DFT results

* BaSnGeO5 in C2/c, (100) surface, ending in O over O and BaSnGeO: r2SCAN E − E_VBM of occupied surface states 0.35 eV, mean in-plane tensile surface stress 1.6 N/m